Hf2ZrS6 in R-3 by PBE+D3(BJ) -> mean electron mass 0.56 electron masses
Pt2 S1 Se7 Sn2, 2D slab by DFT-LDA -> mean electron mass 0.69 electron masses
Al1 La1 Lu5 O12 Sc1 in #8 by GGA-PBEsol -> mean electron mass 0.43 electron masses
Bi1 Ge2 Sb1 Te5 in #8 by GGA-PBE (remark: doubtful: the gap is so narrow that the bands may be inverted) -> mean electron mass 0.16 electron masses
Br1 Cl1 Na6 O2 in #225 by GGA-PBEsol -> mean electron mass 0.32 electron masses
Al1 O3 Sc1 in #148 by GGA-PBE -> mean electron mass 2.67 electron masses
CdMnS2 in Pmn21 by GGA-PBE -> mean electron mass 0.10 electron masses
I3ClF12 in Cm by rev-vdW-DF2 (remark: doubtful) -> mean electron mass 2.72 electron masses
Bi1 Cu4 S8 Sb3 in #6 by r2SCAN meta-GGA (remark: doubtful) -> mean electron mass 0.59 electron masses
N1 Na3 O6 P2 in #44 by GGA-PBEsol -> mean electron mass 2.27 electron masses
Br1 Cl1 N2 Ti2 in #25, 2D slab, layer count 1 by DFT-LDA -> mean electron mass 0.17 electron masses
ordered W$_{0.5}$Mo$_{0.5}$Te$_{2}$ in #12, 2D slab, layer count 1 by PBE+D3(BJ) (remark: doubtful) -> mean electron mass 0.50 electron masses
Li3AgMg2C4O12 in P1 by GGA-PBE -> mean electron mass 1.33 electron masses
O3 Ti1 Zn1 in #12 by GGA-PBE (remark: doubtful) -> mean electron mass 1.10 electron masses
Hf1 O6 Sr2 Ti1 in #87 by GGA-PBE (remark: doubtful) -> mean electron mass 0.82 electron masses
Ge1 S6 Se2 Sn3 in #1 by GGA-PBEsol -> mean electron mass 0.28 electron masses
Mo1 Se1 Te3 W1 in #12, 2D slab, layer count 1 by PW91 (remark: doubtful) -> mean electron mass 0.50 electron masses
ordered Hf$_{0.5}$Zr$_{0.5}$Se$_{2}$ in #13, 2D slab, 2 layers thick by r2SCAN+D3(BJ) (remark: doubtful) -> mean electron mass 0.39 electron masses
Ge2 Hf1 O8 Zr1 in #119 by MS2 -> mean electron mass 0.48 electron masses
TiGe2O6 in C2 by LAK -> mean electron mass 1.17 electron masses
SnSb2Se2Te2 in R3m, sheet, 1 layer by rVV10 -> mean electron mass 0.10 electron masses
Hf1 S2 Se1 Te1 Zr1 in #5 by rSCAN -> mean electron mass 1.22 electron masses
As1 O6 Pb1 Sb1 in #149 by DFT-LDA -> mean electron mass 0.36 electron masses
S1 Te2 Zn3 in #8 by GGA-PBE -> mean electron mass 0.10 electron masses
Cd1 Cl2 in #115, 2D slab, 3 layers thick by r2SCAN+rVV10 -> mean electron mass 0.42 electron masses
Al1 As3 Ga3 N1 in #8 by GGA-PBE (remark: doubtful: the gap is so narrow that the bands may be inverted) -> mean electron mass 0.04 electron masses
Al4 N6 Sc1 Y1 in #6 by GGA-PBE -> mean electron mass 0.33 electron masses
Zr2SnGeSi2N8 in Pm by mBJ -> mean electron mass 0.93 electron masses
SiGe5N8 in R-3m by PBEsol+D3 -> mean electron mass 0.38 electron masses
WSSe in P-3m1 by r2SCAN meta-GGA -> mean electron mass 0.50 electron masses
Bi1 Sb1 Sn1 Te4 in #160 by GGA-PBE (remark: doubtful: the gap is so narrow that the bands may be inverted) -> mean electron mass 0.10 electron masses
O8 V2 W1 in #3 by r2SCAN meta-GGA -> mean electron mass 0.83 electron masses